{"formula": "bare, unpassivated NiSi(010) (space group No. 62, Pnma setting, b shortest)", "case": "C atom (bonded to O and Co, and to Ni of the surface) of intact adsorbed CoCp(CO)2, coverage 0.89 per nm²", "xc": "r2SCAN on r2SCAN+rVV10 geometries", "remark": "the thin slab distorts; the surface is metastable, as it has a lower form; partly dissociated, with a bond stretched by over 18%; a bond of the surface opens", "ground-state q_Bader(C) [e]": 0.84, "Bader atomic charge q(C) in the core-hole final state, hole charge counted [e]": 0.18, "change in adsorbate Bader electron population from the ground state to the core-hole state (overestimates electron transfer)": 1.03}
{"formula": "(101) face of alpha-cristobalite SiO₂ carrying 4.9 hydroxyls per square nanometre as single silanols", "case": "C atom (in C3H8ClOSi; bonded to 2 H, C and Si) of the adsorbed product of the step O-Si(nPr)Cl2* + H2O → O-Si(nPr)Cl(OH)* + HCl (earlier: Si(nPr)Cl3 binds at O-H and loses Cl as HCl), coverage 0.61 per nm²", "xc": "r2SCAN on r2SCAN+rVV10 geometries", "remark": "the product may have lower forms", "ground-state q_Bader(C) [e]": -0.76, "Bader atomic charge q(C) in the core-hole final state, hole charge counted [e]": -1.40, "change in adsorbate Bader electron population from the ground state to the core-hole state (overestimates electron transfer)": 0.08}
{"formula": "amorphous Al₂O₃ with 7.2 OH groups/nm²", "case": "C atom (bonded to 3 H and C) of intact adsorbed BuNH2, coverage 0.90 per nm²", "xc": "r2SCAN on r2SCAN+rVV10 geometries", "remark": "one small patch, and a learned potential made the glass; the surface is metastable, as it has a lower form", "ground-state q_Bader(C) [e]": 0.04, "Bader atomic charge q(C) in the core-hole final state, hole charge counted [e]": -1.10, "change in adsorbate Bader electron population from the ground state to the core-hole state (overestimates electron transfer)": 0.06}
{"formula": "bare Ru(0001) slab", "case": "C atom (bonded to H, 2 C and Co; one of 5 alike) of intact adsorbed CoCp(CO)2, coverage 0.99 per nm²", "xc": "r2SCAN on r2SCAN+rVV10 geometries", "remark": "at best metastable, as a reacted form is lower", "ground-state q_Bader(C) [e]": -0.18, "Bader atomic charge q(C) in the core-hole final state, hole charge counted [e]": -1.24, "change in adsorbate Bader electron population from the ground state to the core-hole state (overestimates electron transfer)": 0.78, "initial-state C 1s CLS range over like atoms (max − min) [eV]": 0.10}
{"formula": "hydroxylated m-HfO₂(-111) slab with 2.3 singly coordinated and 2.3 bridge-bonded OH groups per nm² of surface", "case": "C atom (bonded to 3 H and Si; one of 3 alike) of intact adsorbed trimethyl(pyrrolidino)silane, coverage 0.76 per nm²", "xc": "r2SCAN on r2SCAN+rVV10 geometries", "ground-state q_Bader(C) [e]": -0.74, "Bader atomic charge q(C) in the core-hole final state, hole charge counted [e]": -1.40, "change in adsorbate Bader electron population from the ground state to the core-hole state (overestimates electron transfer)": 0.09, "initial-state C 1s CLS range over like atoms (max − min) [eV]": 0.21}
{"formula": "Ir(111)-(2×2) with 0.25 ML of O in fcc sites", "case": "C atom (bonded to 3 H and O) of intact adsorbed MeOH, coverage 0.98 per nm²", "xc": "r2SCAN on r2SCAN+rVV10 geometries", "ground-state q_Bader(C) [e]": 0.42, "Bader atomic charge q(C) in the core-hole final state, hole charge counted [e]": -0.64, "change in adsorbate Bader electron population from the ground state to the core-hole state (overestimates electron transfer)": 0.33}
{"formula": "NH₂/NH-terminated β-Si₃N₄(0001) with 6.0 NH₂ nm⁻² and 6.0 NH nm⁻²", "case": "C atom (in C8H8O2Ru; bonded to 2 H and 2 C; one of 2 alike) of the adsorbed product of the step Ru(chd)(CO)3 → Ru(chd)(CO)2* + CO (chd = 1,3-cyclohexadiene), coverage 0.67 per nm²", "xc": "r2SCAN on r2SCAN+rVV10 geometries", "remark": "the product may have lower forms", "ground-state q_Bader(C) [e]": 0.05, "Bader atomic charge q(C) in the core-hole final state, hole charge counted [e]": -1.07, "change in adsorbate Bader electron population from the ground state to the core-hole state (overestimates electron transfer)": 0.10}
{"formula": "4H-SiC", "sg": "P6₃mc", "case": "pair made of Si-site B and C-site N, 4H polytype, charge 0, on the Si site with 4 C at 1.89 to 1.90 Å and the C site with 4 Si at 1.88 to 1.90 Å", "xc": "r²SCAN", "C Bader charge averaged over 3 atoms located 2.2 Å from the center of the defect [e]": -2.62, "Si Bader charge averaged over 3 atoms located 2.4 Å from the center of the defect [e]": 2.81, "Si Bader charge averaged over 2 atoms located 3.1 Å from the center of the defect [e]": 2.71, "C Bader charge averaged over 4 atoms located 3.2 Å from the center of the defect [e]": -2.72, "Si Bader charge averaged over 3 atoms located 3.8 Å from the center of the defect [e]": 2.73, "C Bader charge averaged over 3 atoms located 4.0 Å from the center of the defect [e]": -2.74}
{"formula": "bare amorphous InGaZnO₄ substrate", "case": "C atom (in CH3; bonded to 3 H, and to In of the surface) of reacted AlMe3 (split into C2H6Al (on O and Zn) and CH3 (on In)), coverage 0.86 per nm²", "xc": "r2SCAN on r2SCAN+rVV10 geometries", "remark": "one small patch, and a learned potential made the glass; other products may be lower", "ground-state q_Bader(C) [e]": -0.39, "Bader atomic charge q(C) in the core-hole final state, hole charge counted [e]": -1.21, "change in adsorbate Bader electron population from the ground state to the core-hole state (overestimates electron transfer)": 0.44}
{"formula": "bare Mo(110) slab", "case": "C atom (bonded to 3 H and C; one of 2 alike) of intact adsorbed Ru(EtCp)2, coverage 0.89 per nm²", "xc": "r2SCAN on r2SCAN+rVV10 geometries", "remark": "partly dissociated, with a bond stretched by over 18%", "ground-state q_Bader(C) [e]": -0.09, "Bader atomic charge q(C) in the core-hole final state, hole charge counted [e]": -1.13, "change in adsorbate Bader electron population from the ground state to the core-hole state (overestimates electron transfer)": 0.61}
{"formula": "beta-Ga₂O₃", "case": "pair made of O-site C and a H interstitial, charge -1, on the O site with 3 Ga at 1.84 to 1.94 Å, atom: C with 1 H at 1.08 Å and 3 Ga at 1.88 to 1.95 Å, part of the defect", "xc": "r²SCAN", "C Bader charge q (ground state) [e]": -1.11}
{"formula": "bare NiAl(110)", "case": "C atom (in CO; bonded to O, and to Ni of the surface) of reacted Cr(CO)6 (split into C5CrO5 (on Al and Ni) and CO (on Ni)), coverage 1.08 per nm²", "xc": "r2SCAN on r2SCAN+rVV10 geometries", "remark": "other products may be lower", "ground-state q_Bader(C) [e]": 0.90, "Bader atomic charge q(C) in the core-hole final state, hole charge counted [e]": 0.20, "change in adsorbate Bader electron population from the ground state to the core-hole state (overestimates electron transfer)": 1.12}
{"formula": "bare Cu(111) slab", "case": "C atom (bonded to H and 2 N; C-N 1.32 to 1.34 Å) of intact adsorbed 1,2,4-triazole, coverage 1.14 per nm²", "xc": "r2SCAN on r2SCAN+rVV10 geometries", "remark": "a charge-transfer final state, so the main line may lie higher", "Bader atomic charge q(C) in the core-hole final state, hole charge counted [e]": -0.25, "change in adsorbate Bader electron population from the ground state to the core-hole state (overestimates electron transfer)": 0.78}
{"formula": "adsorbate-free (111) surface of CoSi₂ with Si/Co/Si as its top three atomic layers", "case": "C atom (bonded to 3 H and C; one of 4 alike) of intact adsorbed Si(OEt)4, coverage 0.91 per nm²", "xc": "r2SCAN on r2SCAN+rVV10 geometries", "ground-state q_Bader(C) [e]": 0.05, "initial-state C 1s CLS range over like atoms (max − min) [eV]": 0.24}